Q: What does r²SCAN give for IrVSi (space group No. 216)?
A: The volume per atom is 15.6 A^3/atom.

Task: estimate the HSE result for SnAu2Sb (space group No. 166) (+1.5% isotropic strain within the (11-20) plane) (remark: without LO-TO splitting).
Answer: top zone-centre optical mode 120 cm^-1